We ran mBEEF on a two-dimensional (2D) nanosheet of Ti2CF2 (space group P-3m1) (1L) and found that its DOS near EF (about ±0.2 eV) is 0.359 states/eV per atom.
We ran vdW-DF-C09 on the (110) surface of HfTiMoNi (space group P4mm) (6.7 Å film) and found that its DOS near EF (about ±0.2 eV) is 1.175 states/eV per atom.
We ran HSE06 on the (101) surface plane of Rh-Au compound RhAu4 (space group I4/m) (slab thickness = 10.2 Å) (remark: doubtful) and found that its DOS near EF (about ±0.2 eV) is 0.393 states/eV per atom.
We ran BLYP on the (100) surface plane of La4InTe3 (lanthanum indium telluride) (space group I4/mmm) (slab thickness = 12.8 Å) and found that its DOS near EF (about ±0.2 eV) is 0.471 states/eV per atom.
We ran HSE06 on the (001) surface of Au8AgIn2 (space group Immm) (17.7 Å film) and found that its DOS near EF (about ±0.2 eV) is 0.275 states/eV per atom.
When TaVB3 (tantalum vanadium boride) (space group Cmcm) is calculated with OFR2, the DOS near EF (about ±0.2 eV) is 0.333 states/eV per atom.
When the (111) surface plane of La6CSb2 (space group Fm-3m) (slab thickness = 17.3 Å) is calculated with mBEEF, the DOS near EF (about ±0.2 eV) is 1.207 states/eV per atom.
When the Y-Sc-Al compound Y3ScAl4 (space group P4/mmm) is calculated with r2SCAN+D3(BJ)-ATM, the DOS near EF (about ±0.2 eV) is 0.333 states/eV per atom.
We ran HSE06 on the (11-20) surface plane of Sr2NiCuP2 (strontium nickel copper phosphide) (space group P-6m2) (slab thickness = 9.9 Å) and found that its DOS near EF (about ±0.2 eV) is 0.291 states/eV per atom.
When the (11-20) surface plane of Pd-Sn compound PdSn (space group P6_3/mmc) (slab thickness = 6.1 Å) is calculated with EV93, the DOS near EF (about ±0.2 eV) is 0.481 states/eV per atom.
When the (100) surface plane of Y-Cu compound Y3Cu2 (space group Cmmm) (slab thickness = 4.4 Å) is calculated with PBEsol, the DOS near EF (about ±0.2 eV) is 1.418 states/eV per atom.
When a film, in (110) orientation, of YAlSi (yttrium aluminum silicide) (~7 Å thick, indexed on the ordered crystal's axes, outermost Al replaced by In) is calculated with PBEsol, the DOS near EF (about ±0.2 eV) is 0.467 states/eV per atom.